DFT results

Task: estimate the PBEsol ΔSCF on r2SCAN+rVV10 geometries result for a surface O atom (bonded to 2 Hf, and to Si of the adsorbate; level with the adsorbate-free surface's top heavy atom) beside intact adsorbed SiH4 on clean m-HfO2(-111) (θ = 0.76 nm⁻²) (remark: its lab check passed, but had no case like this; at best metastable, as a reacted form is lower).
Answer: O 1s core ionization energy (relative to the vacuum level of the surface with no adsorbate, calibrated using one experimental peak) 535.52 eV and O 1s chemical shift referenced to the substrate's own O 1s line -0.13 eV